Q: What does PBEsol give for Fe$_3$Co$_2$Ni (No. 123) ((001) biaxial strain, ε = -1.2%)?
A: The lattice parameter a is 2.815 Å, the unit cell dimension c is 8.366 Å, the calculated density is 8.621 g/cm3, the average nearest-neighbor distance is 2.425 Å, the shortest Co–neighbor distance in the first coordination shell is 2.421 Å and the largest Co–ligand distance in the first coordination shell is 2.815 Å.

Q: What does PBEsol give for HfTiO4 (P4/mmm)?
A: The lattice parameter a is 3.472 Å, the unit cell dimension c is 4.910 Å, the calculated density is 8.144 g/cm3 and the average nearest-neighbor distance is 2.112 Å.
In the lab, HfTiO4 (Pbcn) shows a density of 7.21 g/cm³.

Q: What does PBEsol give for NiAuRuAl (Pmmm) (at 9 GPa)?
A: The lattice parameter a is 3.947 Å, the unit-cell edge length b is 3.194 Å, the unit cell dimension c is 4.089 Å, the calculated density is 12.36 g/cm3, the average nearest-neighbor distance is 2.539 Å and the average distance from the Ni site to its 12 nearest neighbors is 2.658 Å.

Task: estimate the r2SCAN result for tantalum phosphide (TaP) (No. 187) ((11$\bar{2}$0) biaxial strain, ε = -0.75%).
Answer: lattice parameter a 3.305 Å, unit cell dimension c 3.290 Å, calculated density 11.23 g/cm3, average nearest-neighbor distance 2.520 Å, shortest P–neighbor distance in the first coordination shell 2.520 Å and largest P–ligand distance in the first coordination shell 2.527 Å
Experiment gives unstrained TaP (I41md) a density of 11.143 g/cm³ (X-ray).